DFT results

When monoclinic Mg<sub>2</sub>Sn<sub>2</sub>As<sub>3</sub>P(001) surface (space group C2, No. 5) (top layer a half layer of As, then Mg, from the bulk band edges) is calculated with HSE, the electron affinity is 3.50 eV.
When the Hf–Sc complex (HfZr–ScZr) in monoclinic ZrO<sub>2</sub> is calculated with HSE (remark: the host may rearrange around Sc_Zr(+1)), the binding energy (positive if they attract) (Fermi level at the host's own trapped hole's level) is -0.03 eV.